According to DFT-LDA, the (110) surface of C11b Ti2Pd (4.4 Å thick layer) has a work function φ of 4.12 eV.